Q: What does PBEsol on HSE06 geometries give for Hf on Al's site next to Mg on Al's site in alpha-Al2O3 (R-3c) (charge +1, spin 1/2, about C1 symmetry, nucleus: Al with 6 O at 1.85 to 1.95 Å, 3.28 Å from the atom with the most spin) (remark: the sign means little, as η is near 1)?
A: The aluminum-27 nuclear quadrupole coupling eQV_zz/h is 1.68 MHz.

Task: estimate the HSE06 result for the Ca_Al–Ge_Al pair in wurtzite AlN (P63mc, No. 186) (charge +1, spin 1/2, about C1 symmetry, nucleus: Al with 4 N at 1.86 to 1.90 Å, 1.9 Å from the atom with the most spin, the lower in isotropic coupling's size of 2 such).
Answer: aluminum-27 nuclear quadrupole coupling eQV_zz/h 6.43 MHz, η_Q 0.72, Voronoi spin population of the atom -0.005 electrons, PAW-sphere s spin population of the atom -0.003 electrons, p-orbital spin population in the atom's PAW sphere -0.006 electrons and d-projected spin magnetization within the atom's PAW sphere 0.003 electrons